Calculated properties

According to HSE06, As2 Sc3 Se1 in P6$_3$/mmc, #194 ([0001] axis strained uniaxially by +3%) has a calculated band gap of 0.00 eV.

According to HSE06, the strontium titanium ruthenium oxide Sr$_8$TiRuO$_{12}$ in R$\bar{3}$, #148 has a largest local magnetic moment (spin contribution) of 1.574 μ_B.